AuCu3-type YSn₃ in Pm3̄m, Fuchs–Sondheimer p = 0, no grain-boundary scattering, averaged over orientations | r2SCAN + a Boltzmann size-effect model (remark: not checked against measurements; its bulk resistivity comes from a calculation that missed its lab check; the phonons aren't converged) | 295 K resistivity of a 5 nm-thick film 36.8 μΩ·cm | 295 K resistivity of a 10 nm-thick film 32.2 μΩ·cm | 295 K resistivity of a 20 nm-thick film 30.0 μΩ·cm | 295 K resistivity of a 50 nm-thick film 28.8 μΩ·cm
gas-phase dissociation AlH2(OiPr)⁻ → AlH2 + OiPr⁻ | ωB97M-V//ωB97X-D3(BJ) (remark: not checked against measurements) | 0 K dissociation energy 3.35 eV
antipolar orthorhombic ZrO₂ (Pbca) with 6.25 cat.% La, 6.25 cat.% Y and charge-compensating oxygen vacancies (3.12% of O sites), zero stress, one Zr₂₈La₂Y₂O₆₂ special quasirandom structure (SQS) | r²SCAN (remark: not checked against measurements; the polar phase is strongly distorted) | energy relative to the polar orthorhombic Pca2_1 phase 2.1 meV per formula unit
the gas-phase dissociative ionization e⁻ + PH2(NHtBu) → PH(NHtBu)⁺ + H + 2 e⁻ | ωB97M-V//ωB97X-D3(BJ) (remark: not checked against measurements) | thermodynamic threshold energy at 0 K 9.76 eV
bare W(110) surface, ordered monolayer of the alcohol C4H10O (R-OH → RO* + ½ H2, R = butyl), 4.72 × 10¹⁴ molecules/cm², 1 per cell | rev-vdW-DF2 (remark: not checked against measurements) | grafting energy per molecule from the vapour onto the ungrafted surface (favourable when negative) -1.71 eV | ΔE_rxn per unit area (vs uncoated surface + gas, negative if exothermic) -8.1 eV/nm² | work function Φ of the uncoated substrate 5.10 eV
pristine anatase TiO₂(101), reaction Ti(acac)4* + 4 H* (on O) → Ti vacancy holding 4 H + Ti(acac)4(g) at a top Ti atom (originally bonded to 5 O), periodic surface cell, 1.55 nm² in area | r2SCAN+rVV10 (remark: not checked against measurements; crowded by its periodic images) | etch product desorption energy 3.37 eV
gas-phase dissociative electron attachment e⁻ + AuMe(N2) → Au(N2)⁻ + CH3 | ωB97M-V//ωB97X-D3(BJ) (remark: not checked against measurements) | thermodynamic threshold energy at 0 K 1.19 eV
Si0.5Ge0.5(100)-(2×1), with one H on each dimer atom, band of the Ge-H stretch of GeH bonded to Ge and two Si (one mode per cell) at the reacting site after the step Si-H* + Hf(NMe2)4 → Si-Hf(NMe2)3* + HNMe2, 1.2 nm² cell | rev-vdW-DF2 (remark: one random arrangement of the alloy; the product may have lower forms) | mean internuclear distance r of the bonds taking part in the stretch 1.559 angstrom
gas-phase reaction Ir(allyl)(CO)2 → Ir(CO)2 + allyl | a collision-limit estimate on ωB97M(2)//PBE0-D3(BJ) (remark: not checked against measurements; spin-orbit coupling is treated only roughly) | common logarithm of an upper bound on the high-pressure-limit rate constant in s⁻¹ at 200 °C -21.0 | common logarithm of an upper bound on the high-pressure-limit rate constant in s⁻¹ at 300 °C -14.0 | common logarithm of an upper bound on the high-pressure-limit rate constant in s⁻¹ at 400 °C -9.1
amorphous oxide of In and Ga in the atomic ratio 3:1, O atom (bonded to 2 In and 1 Ga; 3.23 Å from the defect) at an O vacancy (charge 0; the missing O was bonded to 3 In; nearest metals In at 1.8 Å, In at 2.2 Å, In at 2.3 Å, In at 2.8 Å and Ga at 3.8 Å) | LAK on r2SCAN geometries (remark: such values missed their lab check; a learned potential made the glass) | ¹⁷O QCC (C_Q) 4.52 MHz
the aqueous cleavage of the Al-O bond of [C2H8AlO8]⁺ (SMILES O=C1[O][Al+:1](<-[OH2])(<-[OH2])(<-[OH2])(<-[OH2:2])[O]C1=O, between its mapped atoms) by water, 3 further explicit waters, in pure water, water exchange | LC-ωPBE-D3(BJ)/SMD//B3LYP-D4 (remark: this method missed its lab check) | ΔG(separated reactants → reactant complex) at 25 °C -14.4 kJ/mol | free energy barrier to Al–O bond breaking measured from the isolated reactants at 25 °C 19.8 kJ/mol | free energy of the product complex with respect to the isolated reactants at 25 °C -20.0 kJ/mol
SiCl₄/monolayer WSe₂, freestanding, intact molecule, surface coverage 0.66 nm^-2 | ωB97M-V//r2SCAN+rVV10 (remark: not checked against measurements) | electronic adsorption energy ΔE_ads, exothermic negative -0.48 eV